Simulation summary

compound, symmetry, system, theory, remark, result
NbC, -, "(001) film, around 11 Å in thickness", DFT-PBE, -, theoretical band gap 0.00 eV
TiWNi4, C2/m, "(100) surface, 15.4 Å film", revPBE, doubtful: it includes the strain energy of another functional's geometry, surface energy 2.57 J/m2
MnP-type NiSi(110) slab, "Pnma, no. 62", 8.4 Å thick film, DFT-PBEsol, -, density of states within about 0.2 eV of the Fermi level 0.338 states/eV per atom
Li4PH, I41/a, -, PET-OMat-S+D3(BJ) (machine-learned potential), -, volume 13.2 Å³/atom
monoclinic Ga₆AsSb₅, "Pm, no. 6", "neutral Ga vacancy defect (VGa) (site 2 of 6), 24-site supercell", DFT-PBEsol, -, mean outward shift of the defect site's first shell of neighbours -0.282 Å; largest shift of a host atom 0.397 Å
monoclinic RuHfTi₄C₂N₄, "C2, no. 5", -, DFT-PBEsol, doubtful: it relaxed to a cell whose proportions differ from the given one's by over 8%, density of states within about 0.4 eV of the Fermi level 0.510 states/eV per atom; energy of mixing from Ti2HfCN2 and Ti2RuCN2 in the Imm2 structure 42.97 meV/atom
SnGeSe2, P21/m, -, DFT (LDA), -, formation energy -0.28 eV/atom
Si3Ge2Sn, P3m1, "neutral Sn vacancy, under +1% of biaxial strain in the (0001) plane (on the ordered crystal's own axes), 24-atom cell, from the pure elements", DFT (LDA), doubtful: it includes the strain energy of another functional's geometry, formation energy 2.03 eV
1T-PdTe₂(101̄0) slab, -, 17.6 Å thick film, DFT-PBE, -, surface energy 0.41 J/m2
BaSr3Ag8As8, I4/mmm, -, DFT (r2SCAN), -, density of states within about 0.4 eV of the Fermi level 0.314 states/eV per atom
Cs2TeI6, Fm-3m, "(111) surface, 6.7 Å film", DFT (r2SCAN), -, electron affinity 4.05 eV
Mn2Fe3, -, "(001) film, about 13 Å thick ({310} on the underlying cubic axes), with Ti for the outermost Mn", DFT (r2SCAN), doubtful, net magnetic moment 1.44 μB/atom